TiN (space group Fm-3m), V on Ti's site at the coherent twin boundary through the cations on (111) by r2SCAN → magnetic moment of V at the site nearest the fault plane 0.76 Bohr magnetons, local magnetic moment on V in the bulk-like region away from the fault 1.53 Bohr magnetons